crystal, system, theory, remark, result
"AlN(10-10), with one NH2 on each top Al and one H on each top N, after replacing 1.1 NH2 per nm² by F", 0.93 nm² cell, r2SCAN+rVV10, from a provisional projection, "avg. ICOHP (Al–N back bonds, intact), before modification, surface Al binding 1 added F -5.41 eV; average Al-N back-bond ICOHP after surface modification (unbroken bonds, surface Al with 1 added F) -5.62 eV"
rearranged NH2- and NH-terminated amorphous Si3N4 surface at an adsorbed HF coverage of 5.2 nm⁻², surface area of 1.16 nm² per cell, r2SCAN+rVV10, "a rebuilt layer, which a real surface needn't reach; from a provisional projection; one patch of a glass that a learned potential made", "avg. ICOHP (Si–N back bonds, intact), before modification, surface Si binding 1 added F -8.15 eV; average Si-N back-bond ICOHP after surface modification (unbroken bonds, surface Si with 1 added F) -8.43 eV"